| Crystal | Space group | System | Method | Result |
|---|---|---|---|---|
| Mg2SnBr6 | C2/m, no. 12 | 2D slab, 1 layer | r2SCAN+D3(BJ) | electron affinity 3.37 eV |
| ordered Hf0.75Ti0.25N | Pm-3m, no. 221 | niobium on the titanium site, 1 in 4 | DFT-PBEsol | a-axis length 4.442 Å; avg. dopant–NN distance (6 neighbors) 2.277 Å; ΔV/V (per-atom volumes) 0.446 % |